Computed values

crystal  symmetry  system  theory  remark  low-frequency dielectric constant  lab value
cesium tin selenide CsSnSe₃  P1̄, triclinic  -  DFT-r2SCAN  -  9.9  -
Mg₂SiO₄ (magnesium orthosilicate)  P3̄m1, trigonal  +3% isotropic strain within the (0001) plane  DFT-PBEsol  -  10.5  unstrained Mg2SiO4 (forsterite, Pnma): static permittivity = 6.2 (at 1 MHz)
Ba₂CaMgZn₂Se₆  C2/m, monoclinic  -  DFT-r2SCAN  -  13.0  -
Al₃InS₂Se₄  P1, triclinic  -  DFT-PBEsol  -  11.6  -
ordered MgS₀.₈Te₀.₂  I4̄m2, tetragonal  -1% isotropic strain within the (001) plane  DFT-PBEsol  -  7.1  -
magnesium cadmium zinc oxide MgCdZnO₃  P3̄m1, trigonal  -2% [0001] uniaxial strain  DFT-PBEsol  doubtful  18.3  -
sodium lithium thallium iodide Na₂LiTlI₄  Cmmm, orthorhombic  -  DFT (LDA)  -  11.9  -
LaSeO₃F  P1̄, triclinic  -1.5% [001] uniaxial strain  DFT-r2SCAN  -  8.7  -